Computed values

* amorphous InGaZnO4 generated with a cooling rate of 3 K/ps, Ga atom (bonded to 5 O; 3.51 Å from the defect) at interstitial H (charge -1; as a hydroxyl; nearest metals Ga at 2.4 Å, In at 2.5 Å, In at 2.8 Å, In at 3.2 Å and Zn at 3.3 Å): LAK on r²SCAN geometries (remark: such values missed their lab check; a learned potential made the glass; it may ionize in a larger cell; metals trap two of the electrons, and in HSE06 such forms are almost never as stable as charge +1; includes a lasting rearrangement of the glass) ⁷¹Ga quadrupolar coupling constant C_Q -8.8 MHz